Computed values

When an O atom (bonded to 2 In and 1 Ga at 1.84 to 2.13 Å) in amorphous InGaZnO4 generated with a cooling rate of 3 K/ps (defect-free, quenched sample 7) is calculated with r²SCAN (remark: such values missed their lab check; a learned potential made the glass), the NQCC C_Q for ¹⁷O is 5.13 MHz and the electric field gradient asymmetry parameter is 0.81.

We ran LAK on r2SCAN geometries on an O atom (bonded to 1 In and 3 Ga; to 1 In and 2 Ga without the defect; 3.07 Å from the defect) at an O vacancy (charge +2; the missing O was bonded to 1 In and 2 Ga; nearest metals Ga at 1.8 Å, In at 2.3 Å, Ga at 2.7 Å, Ga at 2.8 Å and In at 3.2 Å) in amorphous In-Ga oxide (In:Ga = 1:1) (remark: such values missed their lab check; a learned potential made the glass; includes a lasting rearrangement of the glass) and found that its NQCC C_Q for ¹⁷O is -2.82 MHz.

When an O atom (bonded to 2 In and 2 Ga; 2.89 Å from the defect) at an O vacancy (charge +2; the missing O was bonded to 3 In; nearest metals In at 2.3 Å, In at 2.4 Å, In at 2.5 Å, In at 2.8 Å and Ga at 3.7 Å) in a-InGaO (In:Ga = 3:1) is calculated with HSE06 on r2SCAN geometries (remark: such values missed their lab check; a learned potential made the glass), the NQCC C_Q for ¹⁷O is 3.29 MHz.

We ran r²SCAN on an O atom (bonded to 1 In, 1 Ga and 2 Zn; 3.11 Å from the defect) at interstitial H (charge -1; as a hydroxyl; nearest metals Zn at 2.3 Å, Zn at 2.3 Å, Ga at 2.5 Å, Ga at 2.8 Å and In at 3.0 Å) in amorphous In-Ga-Zn oxide (In:Ga:Zn = 1:1:2) (remark: such values missed their lab check; a learned potential made the glass; metals trap two of the electrons, and in HSE06 such forms are almost never as stable as charge +1) and found that its NQCC C_Q for ¹⁷O is 4.28 MHz and its electric field gradient asymmetry parameter is 0.81.

When an O atom (bonded to 1 In and 2 Zn; 2.26 Å from the defect) at interstitial H (charge -1; as a hydroxyl; nearest metals In at 2.6 Å, In at 2.7 Å, In at 2.7 Å, Zn at 2.9 Å and Zn at 3.1 Å) in a-InZnO (In:Zn = 1:1) is calculated with LAK on r2SCAN geometries (remark: such values missed their lab check; a learned potential made the glass; metals trap two of the electrons, and in HSE06 such forms are almost never as stable as charge +1; includes a lasting rearrangement of the glass), the NQCC C_Q for ¹⁷O is -2.95 MHz.

When an O atom (bonded to 2 Ga and 1 Zn at 1.84 to 2.01 Å) (the lower in coupling of 2 such) in a-InGaZnO (In:Ga:Zn = 1:3:2) (defect-free, quenched sample 2) is calculated with r2SCAN with semicore states (remark: such values missed their lab check; a learned potential made the glass), the NQCC C_Q for ¹⁷O is 4.93 MHz.

When an O atom (bonded to 2 In and 2 Zn; 3.21 Å from the defect) at an O vacancy holding one H (charge -1; as H on metal; the missing O was bonded to 3 In and 1 Zn; nearest metals In at 1.9 Å, Zn at 2.3 Å, In at 2.3 Å, In at 2.5 Å and In at 3.7 Å) in a-InGaZnO (In:Ga:Zn = 5:1:3) is calculated with HSE06 on r2SCAN geometries (remark: such values missed their lab check; a learned potential made the glass; it may ionize in a larger cell; metals trap two of the electrons, and in HSE06 such forms are almost never as stable as charge +1), the NQCC C_Q for ¹⁷O is 2.57 MHz.

When an O atom (bonded to 1 In and 2 Ga at 1.86 to 2.17 Å) in a-InGaZnO (In:Ga:Zn = 2:2:1) (defect-free, quenched sample 8) is calculated with r2SCAN with semicore states (remark: such values missed their lab check; a learned potential made the glass), the NQCC C_Q for ¹⁷O is 5.62 MHz.

When an O atom (neighbours In at 2.07 Å (which has 5 O), Zn at 2.08 Å (4 O), In at 2.17 Å (5 O); 2.79 Å from the defect) at an O vacancy holding one H (charge +1; as H on metal; the missing O was bonded to 3 In and 1 Ga; nearest metals Ga at 1.9 Å, In at 2.2 Å, In at 2.4 Å, In at 2.5 Å and Ga at 3.4 Å) in a-InGaZnO (In:Ga:Zn = 2:1:2) is calculated with LAK on r2SCAN geometries (remark: such values missed their lab check; a learned potential made the glass), the NQCC C_Q for ¹⁷O is 5.45 MHz and the electric field gradient asymmetry parameter is 0.33.